DFT results

Task: estimate the r2SCAN+rVV10 result for Tl2IBr (Amm2, #38).
Answer: ρ 7.16 g/cm³, formation energy with respect to competing phases 21 meV atom⁻¹ and cohesive energy per atom 2.73 eV per atom

Task: estimate the r2SCAN meta-GGA result for Rh2IrSn3 (Amm2, #38).
Answer: ρ 10.64 g/cm³, formation energy with respect to competing phases -1 meV atom⁻¹, cohesive energy per atom 5.04 eV per atom and density of states at the Fermi energy 0.21 per eV per atom

Q: What does r2SCAN, averaged at 300 K give for paraelectric SbSI (Pnma)?
A: The mean hole effective mass m_h* is 0.96 mₑ.

Q: What does r2SCAN+rVV10 give for Ba2NbO2F3 (I-4m2, #119) (wavelength: 633, thickness: 10)?
A: The b* (yellowness/blueness) is 16, the C* (CIE L*C*h) is 16, the planar-surface α_s is 70 %, the T_vis (daylight, 10 nm thick film) is 78 %, the photon-energy span of the hyperbolic band is 0.89 eV and the ΔR between polarizations at 633 nm is 32 points.

Q: What does HSE06 hybrid DFT give for RaSiO3 (Cmc21, #36)?
A: The computed direct band gap is 5.45 eV.

Task: estimate the r2SCAN, for the best-conducting or the mean polarisation result for YCu (Cmcm) (remark: above a zero of ε1 at 3.08 eV that is too damped to count).
Answer: lowest plasmon resonance energy (max-conductivity or avg. polarization) 12.50 eV

Task: estimate the r2SCAN+rVV10 result for Be(N3)Cl (C2/m, #12).
Answer: net spin moment 0.00 μ_B/atom

Task: estimate the r2SCAN+rVV10 result for Cd2WO4F2 (Fmm2, #42).
Answer: ΔE_f -2.06 eV per atom

Task: estimate the r2SCAN+U result for Li4WO5 (I4, #79).
Answer: r2SCAN+U lattice heat capacity per unit volume at 298 K in the harmonic approximation 3.45 MJ/(m³·K)

Task: estimate the isotropic Eliashberg theory in PBEsol result for Ta4GaC3 (R-3m, #166).
Answer: isotropic Migdal–Eliashberg critical temperature 3.8 K

Q: What does r2SCAN meta-GGA give for Rb2O2 (Immm)?
A: The heavier-carrier mean m* is 2.99 mₑ and the average effective mass m* of the heavier charge carrier relative to that of the lighter one is 4.18.

Q: What does GGA-PBEsol give for NaAlSiO4 (I-4, #82)?
A: The ΔE_f is -2.77 eV per atom.
When NaAlSiO4 (nepheline, P63) is measured, the formation enthalpy is -2092.1 kJ/mol (298 K, from the elements, adjusted for consistency with phase equilibria).

Task: estimate the r2SCAN with the coupling to phonons result for C15 CaAl2 (Fd-3m, #227).
Answer: electronic heat capacity coefficient γ_el (r2SCAN functional) 3.85 mJ/(mol K²)

Q: What does r2SCAN meta-GGA give for OsTeS (P213, #198)?
A: The ρ is 10.46 g/cm³ and the cohesive energy per atom is 4.68 eV per atom.

Task: estimate the HSE06 hybrid DFT result for Cs2NaRhF6 (Fm-3m, #225).
Answer: computed band-gap energy 4.43 eV

Q: What does r2SCAN+rVV10 give for Na2CuSbCl6 (R3, #146)?
A: The static relative permittivity is 8.5.

Task: estimate the r2SCAN+rVV10 result for RbCrI3 (C2/c).
Answer: ΔE_f -1.03 eV per atom

Task: estimate the r2SCAN+rVV10 result for NiO2 (nickel dioxide) (R-3m, #166).
Answer: DOS effective mass of electrons m_de 3.14 mₑ, effective electron mass m_n* in the direction of lowest mass 0.857 mₑ, m*_e along the heaviest axis 1.245 mₑ, vertical energy gap from the conduction band edge to the next band up 1.20 eV, hole density-of-states effective mass 14.52 mₑ and smallest principal effective mass of holes 2.738 mₑ

Task: estimate the GGA-PBEsol result for ScNbC2 (R-3m, #166).
Answer: ratio of the resistivity along the least conductive direction to that along the most conductive 1.01, ρ_el-ph (T = 300 K, lowest-resistivity direction) 20.30 μΩ·cm and line resistivity at 8 nm linewidth and 300 K (square cross-section) 53.6 μΩ·cm

Task: estimate the r2SCAN+rVV10, from the optical spectrum result for TiTa3B4 (Pmm2, #25).
Answer: plasma frequency of the conduction electrons 4.12 eV

Q: What does r2SCAN meta-GGA give for BaC4O4 (barium squarate) (I4/mcm, #140)?
A: The ρ is 3.29 g/cm³, the formation energy with respect to competing phases is 320 meV atom⁻¹ and the cohesive energy per atom is 6.14 eV per atom.

Q: What does r2SCAN+rVV10 give for RbCd6 (P-31m, #162)?
A: The ρ is 6.08 g/cm³, the formation energy with respect to competing phases is 65 meV atom⁻¹, the cohesive energy per atom is 1.29 eV per atom and the density of states at the Fermi energy is 0.24 per eV per atom.

Q: What does the Bethe-Salpeter equation (on r2SCAN's bands) give for MgB2O4 (magnesium metaborate) (C2/c, #15) (gap: G0W0)?
A: The E_b^BSE (lowest singlet exciton) is 0.833 eV, the splitting between the lowest singlet and the lowest bright exciton is 0.000 meV, the energy of the first non-dark singlet exciton relative to the lowest singlet is 0.000 meV, the total oscillator strength of the first bright excitonic transition is 0.67 per nm³, the oscillator strength of the first bright exciton along its strongest polarization direction is 2.0 per nm³ and the exciton singlet–triplet splitting is 129.5 meV.

Task: estimate the GGA-PBEsol result for NaPF6 (P6322).
Answer: ΔE_f -2.78 eV per atom

Task: estimate the r2SCAN meta-GGA result for Lu2Y3In3 (P63/mcm).
Answer: maximum magnetic moment on an individual atom 0.09 Bohr magnetons, magnetisation μ_0M 0.05 T, Fermi-level spin polarization magnitude 42 % and E(lowest non-FM order) − E(FM) 4 meV per magnetic atom

Task: estimate the HSE06 hybrid DFT result for CdSiN2 (I-42d, #122).
Answer: computed band-gap energy 3.01 eV

Q: What does r2SCAN meta-GGA give for B-Ta2O5 (C2/c)?
A: The ε_∞ (r2SCAN) is 5.14.
Experimentally, Ta2O5 (phase not stated) has an electronic permittivity of 4.84 (from refractive index squared).

Q: What does HSE06 hybrid DFT give for Ba3TaCuAs4 (P212121, #19)?
A: The ΔE_f is -0.99 eV per atom.

Q: What does HSE06 hybrid DFT give for Cs2K2CdP2 (R-3m, #166)?
A: The computed band-gap energy is 1.40 eV.

Task: estimate the r2SCAN+rVV10 result for SrMg4Sb2Te2 (R-3m, #166).
Answer: effective electron mass m_n* in the direction of lowest mass 0.29 mₑ, m*_e along the heaviest axis 1.18 mₑ, DOS effective mass of electrons m_de 1.86 mₑ, vertical energy gap from the conduction band edge to the next band up 0.30 eV, minimum CB to CB+1 separation ΔE_min around the CBM 0.09 eV and smallest principal effective mass of holes 0.76 mₑ

Q: What does HSE06 hybrid DFT give for LiAgCrO4 (R3, #146)?
A: The computed direct band gap is 3.02 eV.

Q: What does r2SCAN meta-GGA give for PdAuBi2 (P-3m1, #164)?
A: The ρ is 12.34 g/cm³, the formation energy with respect to competing phases is -19 meV atom⁻¹ and the density of states at the Fermi energy is 0.40 per eV per atom.